PtSnS4 in P2/c; MVS; conduction-band effective mass 0.50 mₑ